| Compound | Symmetry | System | measured | Method | Remark | Result |
|---|---|---|---|---|---|---|
| monoclinic TiSnO3 | #6 | substitutional Bi impurity at the Sn site (BiSn), 1/6 substitution | - | PBEsol | doubtful | total spin moment per cell 0.332 Bohr magnetons; largest single-site spin moment (m_max) 0.066 Bohr magnetons |
| AlYSi | - | (110) film, thickness ≈ 7 Å, indices referred to the ordered cell | - | HSE06 | - | theoretical E_gap 0.0 eV |
| A-type yttria | - | substitutional Gd impurity at the Y site (GdY), 1/18 substitution | - | PBEsol | - | total spin moment per cell 7 Bohr magnetons; largest single-site spin moment (m_max) 6.828 Bohr magnetons |
| hexagonal Bi3Au2 | #194 | (0001) slab, 6.7 Å thin film | - | rMGGAC | - | work function φ 4.5 eV |
| Ag2Pd5Sc | - | (100) film, t_film ≈ 8 Å, surface ∥ parent {110}_tet, Cu replacing the outermost Ag | - | PBEsol | - | work function φ 4.7 eV |
| tetragonal Mn2La2BaO7 | #139 | neutral vacant Mn site (VMn), 24-atom supercell, referenced to the pure elements | - | r2SCAN | doubtful | E_f 4.5 eV |
| rhombohedral Sn6InCu3Au2 | #148 | neutral vacant Cu site (VCu) (next to 1 Au, 1 In and 6 Sn), 24-atom supercell, referenced to the pure elements | - | PBEsol | - | E_f 0.1 eV |
| rhombohedral Zn3Ni2Pd2 | #166 | (100) slab, 10.0 Å thin film | - | PBEsol | - | DOS within ~0.2 eV of EF 0.573 states/eV per atom |
| monoclinic HgCuF5 | #12 | - | - | HSE03 | - | theoretical highest occupied to lowest unoccupied eigenvalue gap 2.087 eV; largest single-site spin moment (m_max) 1.277 Bohr magnetons |
| La5Ta2O12 | C2/m | - | - | MACE-MPA-0 (machine-learned potential) | - | arithmetic mean of the Voigt and Reuss shear moduli 47.35 GPa; Young's modulus E in the Hill approximation 125.8 GPa; max. Γ phonon freq. (computed cell) 622.9 1/cm; Voigt-Reuss-Hill Poisson ratio ν_VRH 0.328; polycrystalline P-wave velocity 5.169 km s⁻¹; polycrystalline shear wave velocity 2.615 km s⁻¹ |
| α-chromium metal | - | (311) slab, 8.9 Å thin film | Cr (Im-3m): mean surface energy 2.3 J/m² (at the melting point) | LDA | doubtful: it includes the strain energy of another functional's geometry | specific surface energy 4.2 J/m2 |
| rhombohedral Cd2Mg2Se3Te | #160 | - | - | PBEsol | - | c13 31.33 GPa; c33 70.80 GPa; c44 12.10 GPa; Voigt-Reuss-Hill Poisson ratio ν_VRH 0.358; polycrystalline P-wave velocity 3.745 km s⁻¹; polycrystalline shear wave velocity 1.763 km s⁻¹ |
| monoclinic V3Se4 | #12 | - | - | HSE06 | not the ground state; doubtful: it includes the strain energy of another functional's geometry | enthalpy of formation -1.0 eV per atom |
| orthorhombic InBi3Se6 | #36 | substitutional Sn impurity at the In site (SnIn), 1/4 substitution | - | BEEF-vdW | doubtful: it includes the strain energy of another functional's geometry | substitution energy 0.7 eV |
| tetragonal W5GeSi9 | #107 | - | - | HSE06 | - | DOS within ~0.4 eV of EF 0.072 states/eV per atom |
| tetragonal HgCd3Ca4Ge4 | #121 | - | - | PBEsol | - | average volume per atom 23 Å3/atom |